Simulation summary

Compound, Space group, System, Theory, Remark, Distance from the O defect atom to the nearest Ni site of the perfect lattice [Å]
Al3Ni2, P-3m1, "O at a vacancy of Ni near Ni on Al's site, replacing one 1a Al atom", DFT (r2SCAN), it's magnetic in only some functionals, 1.14